DFT results

At the r2SCAN+U shifted to the HSE06 gap level, Li3Fe2(AsO4)3 [P21/c] shows a long-wavelength refractive index of 1.82, a clamped-ion dielectric permittivity ε(∞) of 3.30, a refractive index at 589 nm of 1.86, a Δn (long-wavelength limit) of 0.025, a Δn at 589 nm of 0.028 and a ν<sub>d</sub> of 25.